Calculated properties

| Compound | Symmetry | Theory | Mass density [g/cm^3] | ΔE vs. competing phases [meV/atom] | Atomization energy per atom [eV per atom] |
|---|---|---|---|---|---|
| CuAl2AsSe2 | I-4m2 | r2SCAN meta-GGA | 4.40 | 13 | 3.87 |